Calculations on LiSi2Sb3 (Imm2) with r2SCAN-L yield a mean density of states in a window of roughly ±0.2 eV centred on E_F of 0.106 states/eV per atom.
Calculations on MgZnO2 (Cmmm) (at a pressure of 4.5 GPa) with DFT (r2SCAN) yield a distance from Zn to its farthest first-shell neighbor of 1.993 Å and a volumetric strain of -3.324 %.
With DFT-PBEsol, we obtain for Ga5Al3As8 (P3m1) a lowest ω_opt(Γ) (< 0 if imaginary) of 29.22 cm-1, a direction-averaged lattice contribution to the thermal conductivity at 300 K of 25.38 W/m·K, a phonon thermal conductivity κ_ph in the plane normal to c at 300 K of 29.17 W/m·K, a lattice thermal conductivity κ_L along c at 300 K of 17.79 W/m·K and a mean κ_lat of the monoisotopic crystal at T = 300 K of 25.67 W/m·K.
With DFT (r2SCAN), we obtain for Cu6SnTeSe4S4 (Imm2) a mean density of states in a window of roughly ±0.4 eV centred on E_F of 0.293 states/eV per atom.
Calculations on Ag5BrI4 (I4/mmm) (biaxially strained by +2% in the (110) plane) with hybrid DFT (HSE06) yield a calculated band gap E_g of 1.77 eV.
Calculations on VTi3C4 (Cmmm) with PET-OMat-S (machine-learned potential) yield a ΔE_f of -0.78 eV atom⁻¹.
With rMS-RPBEl, we obtain for CaMg2Au3 (P4/mmm) a ΔE_f of -0.67 eV atom⁻¹.
With DFT (LDA), we obtain for TlZnF3 (Pm-3m) a VRH Poisson's ratio of 0.332, a longitudinal sound velocity v_l (polycrystalline) of 4.262 km s⁻¹, a polycrystalline transverse sound velocity of 2.139 km s⁻¹ and a Debye temperature from elastic constants of 301.8 K.
With PET-OMat-S+D3(BJ) (machine-learned potential), we obtain for lithium peroxide (LiO) (C2/m) (-2.4% [010] uniaxial strain) a total energy per atom referenced to zero strain of 1.688 meV/atom and an axial stress under uniaxial loading (tensile positive) of -2.306 GPa.
Calculations on HfS2 (R-3m) (at 1 GPa) with HSE06+D3 yield an average volume per atom of 22.3 A^3/atom.
With r2SCAN+D4, we obtain for Cd3ZnSe4 (R3m) (remark: doubtful: it includes the strain energy of another functional's geometry) a ΔE_f of -0.75 eV atom⁻¹.
With DFT-PBEsol, we obtain for Cs3RbPd2TeSe3 (P1) a directionally averaged hole effective mass (harmonic mean) of 1.115 m_e, an isotropic shear modulus μ (Hill approximation) of 9.54 GPa, a Young's modulus (Voigt–Reuss–Hill average) of 25.60 GPa, a max. Γ phonon freq. (computed cell) of 223.8 cm-1, a mixing enthalpy with respect to C2 Cs3RbPd2Te4 and C2 Cs3RbPd2Se4 of 8.268 meV/atom and a VRH Poisson's ratio of 0.341.
Calculations on Rb2SF4Cl2 (I4/mmm) (constrained to the Cs2SF4Cl2 lattice) with DFT-PBEsol yield a lowest ω_opt(Γ) (< 0 if imaginary) of 36.48 cm-1, a mean high-frequency relative permittivity of 2.337, a directionally averaged long-wavelength refractive index of 1.529 and a birefringence Δn (n_e − n_o) of 0.218.
With r2SCANh, we obtain for Sr4BaS5 (I4/mmm) a calculated band gap E_g of 3.33 eV.
Calculations on Ta5Rh (P4/mmm) (+1% biaxial strain in the (001) plane) with DFT (r2SCAN) (remark: without LO-TO splitting) yield a highest phonon wavenumber at q = 0 (without LO–TO splitting) of 187 cm-1.
Calculations on CoZn5 (R32) with optB88-vdW yield a lowest ω_opt(Γ) (< 0 if imaginary) of 75.84 cm-1.